First-principles data

formula; symmetry; system; theory; result
CoPtPdNi5; P4/mmm, no. 123; uniaxial [110] strain of -0.5%; PBEsol; "lattice constant a 3.658 Å; lattice parameter c 6.931 Å; density 11.71 g/cm³; nearest-neighbor distance averaged over all atoms 2.467 Å; shortest Ni–neighbor distance in the first coordination shell 2.429 Å; d_max from Ni to its first coordination shell 2.614 Å"
Hf5Zr3Pt2Cu2; Cm, no. 8; under an applied pressure of 1.5 GPa; r2SCAN; "lattice constant a 9.088 Å; length of lattice vector b 9.097 Å; lattice parameter c 5.968 Å; density 12.25 g/cm³; nearest-neighbor distance averaged over all atoms 2.829 Å; shortest Cu–neighbor distance in the first coordination shell 2.817 Å"